Calculated properties

formula & symmetry & system & functional & result \\
\hline
BiSb5Se9 & - & 2D slab, uniaxial strain of +2.4% in the sheet plane, transverse to the shortest primitive vector, no Poisson relaxation & GGA-PBEsol & average nearest-neighbor distance ⟨d_NN⟩ 2.820 Å; z_max − z_min of the atomic positions 6.781 Å; minimum distance from Se to its nearest neighbors 2.755 Å; largest Se–ligand distance in the first coordination shell 3.015 Å \\
InGaO3 & R-3 & under uniaxial strain of +1% in the [1-100] direction, other dimensions fixed & GGA-PBEsol & average nearest-neighbor distance ⟨d_NN⟩ 1.994 Å; minimum distance from In to its nearest neighbors 2.113 Å; largest In–ligand distance in the first coordination shell 2.290 Å \\
Pb2SeCTe5 & P3m1 & on the lattice of Ge2SeCTe5 & rVV10 & average nearest-neighbor distance ⟨d_NN⟩ 2.867 Å; d_avg (Pb site to first-shell neighbours) 3.124 Å \\
Cs2AgScF6 & Fm-3m & on the lattice of Cs2AgGaF6 & GGA-PBEsol & average nearest-neighbor distance ⟨d_NN⟩ 2.260 Å; average of the 6 shortest interatomic distances from the Sc site 2.004 Å \\
Zr2HfSnTe8 & - & 2D slab, under an in-plane biaxial strain of -0.8% & GGA-PBE & average nearest-neighbor distance ⟨d_NN⟩ 2.898 Å; z_max − z_min of the atomic positions 3.604 Å; minimum distance from Sn to its nearest neighbors 3.027 Å; largest Sn–ligand distance in the first coordination shell 3.047 Å \\
Sc3AlO6 & R3 & on the lattice of Ga3AlO6 & GGA-PBE & average nearest-neighbor distance ⟨d_NN⟩ 1.900 Å; average of the 6 shortest interatomic distances from the Sc site 2.061 Å \\
LuYTi2O6 & P4/mmm & on the lattice of LuYAl2O6 & GGA-PBE & average nearest-neighbor distance ⟨d_NN⟩ 1.996 Å; average of the 6 shortest interatomic distances from the Ti site 1.845 Å \\
Li2TaVO6 & P4/m & cell parameters taken from Li2TaNbO6 & GGA-PBE & average nearest-neighbor distance ⟨d_NN⟩ 2.040 Å; average of the 6 shortest interatomic distances from the V site 1.931 Å \\
MgZnSe2 & P3m1 & (0001) in-plane biaxial strain of +1.6%, no out-of-plane cell relaxation & GGA-PBEsol & average nearest-neighbor distance ⟨d_NN⟩ 2.497 Å; minimum distance from Mg to its nearest neighbors 2.554 Å; largest Mg–ligand distance in the first coordination shell 2.605 Å \\
Pb2TeS & R-3m & under uniaxial strain of +2% in the [11-20] direction, other dimensions fixed & GGA-PBEsol & average nearest-neighbor distance ⟨d_NN⟩ 3.024 Å; minimum distance from Pb to its nearest neighbors 2.967 Å; largest Pb–ligand distance in the first coordination shell 3.215 Å \\
wurtzite nickel oxide & - & cell parameters taken from ZnO & GGA-PBEsol & average nearest-neighbor distance ⟨d_NN⟩ 1.931 Å; average of the 4 shortest interatomic distances from the Ni site 1.971 Å \\
Fe3Co5B4 & Amm2 & under uniaxial strain of +3% in the [010] direction, other dimensions fixed & GGA-PBE & average nearest-neighbor distance ⟨d_NN⟩ 2.110 Å; minimum distance from Fe to its nearest neighbors 2.149 Å; largest Fe–ligand distance in the first coordination shell 2.768 Å \\
Cs2S (cesium sulfide) & P6_3/mmc & cell parameters taken from Rb2S & GGA-PBEsol & average nearest-neighbor distance ⟨d_NN⟩ 3.324 Å; d_avg (Cs site to first-shell neighbours) 3.568 Å \\
Li3LaPSb & P3m1 & cell parameters taken from Li3LaPAs & GGA-PBE & average nearest-neighbor distance ⟨d_NN⟩ 2.623 Å; average of the 10 shortest interatomic distances from the Sb site 2.895 Å \\
SiGe5N8 & Pm & +0.75% shear strain between [010] and [001] & GGA-PBEsol & average nearest-neighbor distance ⟨d_NN⟩ 1.806 Å; minimum distance from N to its nearest neighbors 1.739 Å; largest N–ligand distance in the first coordination shell 1.872 Å \\
Hf3TaS6Se2 & - & 2D slab, under an in-plane biaxial strain of +6% & GGA-PBEsol & average nearest-neighbor distance ⟨d_NN⟩ 2.557 Å; z_max − z_min of the atomic positions 3.063 Å; minimum distance from S to its nearest neighbors 2.486 Å; largest S–ligand distance in the first coordination shell 2.596 Å \\
Ba2YTaF12 & C222 & under uniaxial strain of +2% in the [010] direction, other dimensions fixed & GGA-PBEsol & average nearest-neighbor distance ⟨d_NN⟩ 2.145 Å; minimum distance from Ba to its nearest neighbors 2.634 Å; largest Ba–ligand distance in the first coordination shell 3.123 Å \\
Bi (bismuth) & P4/nmm & under 1.5 GPa pressure & GGA-PBEsol & average nearest-neighbor distance ⟨d_NN⟩ 3.195 Å; minimum distance from Bi to its nearest neighbors 3.195 Å \\
W4Se7Te & P3m1 & +2% biaxial strain in the (0001) plane, other dimensions held & PBE+D3(BJ) & average nearest-neighbor distance ⟨d_NN⟩ 2.567 Å; minimum distance from Te to its nearest neighbors 2.715 Å; largest Te–ligand distance in the first coordination shell 2.715 Å \\
Au2Ge & P6_3/mmc & cell parameters taken from Au2In & GGA-PBEsol & average nearest-neighbor distance ⟨d_NN⟩ 2.781 Å; average of the 11 shortest interatomic distances from the Ge site 2.954 Å \\
SrNbO2Se & P4/mmm & cell parameters taken from SrNbO2S & DFT-LDA & average nearest-neighbor distance ⟨d_NN⟩ 2.256 Å; average of the 2 shortest interatomic distances from the Se site 2.430 Å \\
cubic perovskite PbSnO3 & Pm-3m & on the lattice of CaSnO3 & GGA-PBE & average nearest-neighbor distance ⟨d_NN⟩ 2.202 Å; average of the 12 shortest interatomic distances from the Pb site 2.875 Å \\
NbSbBr & R3m & cell parameters taken from NbSbCl & PBE+D3(BJ) & average nearest-neighbor distance ⟨d_NN⟩ 2.728 Å; average of the 3 shortest interatomic distances from the Br site 2.617 Å \\
HfCr3N4 & Cmmm & cell parameters taken from HfTi3N4 & GGA-PBEsol & average nearest-neighbor distance ⟨d_NN⟩ 2.115 Å; average of the 6 shortest interatomic distances from the Cr site 2.127 Å \\